{"compound": "gas-phase protolysis Nb((CH3)3CN)(N(CH3)2)3 + (CH3)2NNH2 → Nb(CH3N(CH3)NH)((CH3)3CN)(N(CH3)2)2 + HN(CH3)2", "method": "PBE0-D3(BJ)//ωB97X-D3(BJ)", "remark": "the same calculation in ωB97M-V missed its lab check on activation energies", "activation enthalpy at 298 K (from separated reactants, singlet path) [kJ/mol]": 14.5}
{"compound": "vanadium mononitride (VN)", "space_group": "P-6m2", "system": "interstitial Mg diffusion", "method": "r2SCAN", "magnetic moment of Mg (in the lowest state) [μB]": 0, "relaxation volume (in the lowest state) [Å³]": 15.7, "shortest Mg-N distance (in the lowest state) [Å]": 1.78, "shortest Mg-V distance (in the lowest state) [Å]": 2.21}